* Sc7As2Te2 [Imm2], neutral scandium vacancy (5-fold site), 33-atom cell: GGA-PBEsol (remark: doubtful: the average over energy may be far from the value at the Fermi level itself, and can even change the other way) density of states within about 0.4 eV of the Fermi level 1.022 states/eV per atom
* Hf2Co6B [Fm-3m], (111) surface, 4.3 Å film: PBEsol+SOC (remark: doubtful: it includes the strain energy of another functional's geometry) surface energy 2.76 J/m²
* Mg3BN3 (magnesium boron nitride) [P63/m], (0001)-oriented surface, 11.2 Å film: r²SCAN ionization potential 5.01 eV
* Sr2MgPoO6 [C2/m]: HSE calculated widest gap near the Fermi level 2.971 eV, calculated gap between filled and empty levels 2.888 eV
* Na3CrH6 [R-3], Cd substituting for Cr, 1 in 7: optPBE-vdW (remark: doubtful: it includes the strain energy of another functional's geometry) substitution energy 3.01 eV
* B19 VPt, (001)-oriented surface, 19.0 Å film: GGA-PBEsol surface energy 2.32 J/m²
* Ti2NbRu3, (110) film, about 9 Å thick ({110} on the underlying cubic axes), with Co for the outermost Ru: GGA-PBEsol work function 4.21 eV
* SrMg2Bi2 [P-1], Na substituting for Sr, 1 in 5: DFT-LDA (remark: doubtful: it includes the strain energy of another functional's geometry) substitution energy 1.34 eV